Gd₂Ga₉ intermetallic (P-62m, hexagonal)
functional: r2SCAN
net magnetic moment: 0.00 μB per atom

cesium zirconium oxide Cs₂ZrO₃ (Cmcm, orthorhombic)
functional: r2SCAN0
net magnetic moment: 0.00 μB per atom

lithium nickel oxide Li₃Ni₄O₈ (C2/m, monoclinic)
functional: r2SCAN+U
net magnetic moment: 0.07 μB per atom

FeB2O4 (I-42d)
functional: r2SCAN+U
remark: the magnetic order is undecided
net magnetic moment: 0.19 μB per atom

LiOsRh₂ intermetallic (Imm2, orthorhombic)
functional: PBE
net magnetic moment: 0.00 μB per atom

rubidium dysprosium copper selenide RbDy₂CuSe₄ (Cmcm, orthorhombic)
functional: r2SCAN
remark: 4f moments left out
net magnetic moment: 0.00 μB per atom

Eu₂Pd₄PtAu intermetallic (P4/mmm, tetragonal)
functional: r2SCAN
remark: the magnetic order is undecided
net magnetic moment: 0.00 μB per atom

yttrium rhodium germanide Y₂Rh₃Ge₅ (Ibam, orthorhombic)
functional: r2SCAN
remark: the magnetic order is undecided
net magnetic moment: 0.01 μB per atom